First-principles data

Compound  Space group  Case  Theory  Remark  Result
(11-20) PtNi2Cu3 surface  P-6m2  7.7 Å slab  HISS  -  calculated band gap 0.00 eV
Mo2PtC  P-3m1  -  HSE06 hybrid DFT  doubtful: it includes the strain energy of another functional's geometry  energy of formation -0.16 eV/atom
Ti4CoNi3  Amm2  -  r2SCAN meta-GGA  doubtful: the cell and its end members may not have kept one structure  energy of mixing from TiCo and TiNi in the Cmcm structure 13.28 meV/atom
Ti4V9  R-3m  neutral Ti vacancy (16-fold site), 52-atom cell, Ti-rich  GAM  doubtful: it includes the strain energy of another functional's geometry  defect formation energy 6.20 eV
BaScAs  P4/nmm  -  r2SCAN meta-GGA  -  lattice constant a 4.349 Å; lattice constant c 10.75 Å
SrPd4Si4  -  (100)-oriented film, thickness ≈ 8 Å, indices referred to the ordered cell, Pt substituted for the outermost Pd  optB86b-vdW  -  work function 4.56 eV
IrCu3  P63/mmc  (10-10) surface, 13.4 Å film  optB86b-vdW  -  density of states within about 0.2 eV of the Fermi level 1.015 states/eV per atom
CaFeNiSi2  I-4m2  neutral Si-on-Fe antisite, 45 atoms per supercell  r2SCAN+rVV10  -  density of states within about 0.4 eV of the Fermi level 0.487 states/eV per atom
magnesium orthovanadate  Cmce  Mg-site As (site 1 of 2), 1 out of 6  HSE06 hybrid DFT  doubtful: it includes the strain energy of another functional's geometry  substitution energy 6.01 eV
Ba3O2  I4_1md  -  MACE-MPA-0 (machine-learned potential)  -  elastic constant C11 30.16 GPa; elastic constant C12 5.01 GPa; elastic constant C13 10.17 GPa; elastic constant C33 30.67 GPa; elastic constant C44 3.68 GPa
Hf5Ti5Ge6  Amm2  neutral vacant Hf site (next to 5 Ge, 5 Hf and 5 Ti), vs. pure elements, 32 atoms/cell  SevenNet-l3i5 (machine-learned potential)  -  defect formation energy 2.34 eV
CsCl-type PdAl  -  Al-site Nb, 1 out of 16  r2SCAN meta-GGA  doubtful  substitution energy 2.35 eV
Nb2W2S7Te  P3m1  neutral Te-on-S antisite (site 1 of 7), 36 atoms per supercell  r2SCAN+D3(BJ)  -  mean outward shift of the defect site's first shell of neighbours 0.134 Å; largest shift of a host atom 0.175 Å
(100) Hf2TiIrO8 surface  Cmm2  10.0 Å slab  HSE06 hybrid DFT  -  density of states within about 0.2 eV of the Fermi level 0.082 states/eV per atom; spin polarisation near the Fermi level -100 %; largest spin moment on one atom 0.943 μB
WAl12  Im-3  Li substituting for Al, 1 in 48  r2SCAN meta-GGA  -  density of states within about 0.4 eV of the Fermi level 0.350 states/eV per atom
dizinc titanate  P4_322  Zn-site Ga (4-fold site), 1 out of 8  r2SCAN meta-GGA  -  net spin moment of the cell 1 μB; largest spin moment on one atom 0.341 μB
CaAgZnSi2  I-4m2  Ag-site Cd, 1 out of 5  GGA-PBEsol  -  density of states within about 0.4 eV of the Fermi level 0.187 states/eV per atom
TaPd2Zn  P4/mmm  (110) surface, 8.0 Å film  HSE06 hybrid DFT  -  work function 4.40 eV
(010) La5YAs6 surface  C2/m  19.3 Å slab  DFT-LDA  doubtful: it includes the strain energy of another functional's geometry  surface energy 1.31 J/m2
Hf2Ti2Al3  Cmmm  neutral Hf vacancy, 28-atom cell, from the pure elements  HSE06 hybrid DFT  doubtful: it includes the strain energy of another functional's geometry  defect formation energy 4.09 eV
chalcopyrite copper aluminum selenide  -  Al-site Ir, 1 out of 10  r2SCAN+D3(BJ)-ATM  doubtful: it includes the strain energy of another functional's geometry  substitution energy 3.85 eV
(100) CrRh8 surface  I4/mmm  8.0 Å slab  GGA-PBEsol  -  work function 4.56 eV
W3MoSe4Te4  P-6m2  neutral vacant Se site (next to 3 Mo), 48 atoms per supercell  mBEEF  -  calculated gap between filled and empty levels 0.000 eV
Ba2Sr4TiO8  I4/mmm  -  rigid-ion Morse (force field)  doubtful: the cell and its end members may not have kept one structure  energy of mixing from Sr6TiO8 and Ba6TiO8 in the Fm-3m structure 27.40 meV/atom